Computed values

Q: What does DFT-r2SCAN give for BaY2MgO5 (space group Immm)?
A: The strongest infrared line is 296 cm-1, the strongest infrared line's intensity is 1711 km/mol, the total infrared intensity is 6830 km/mol and the highest polar longitudinal frequency is 851 cm-1.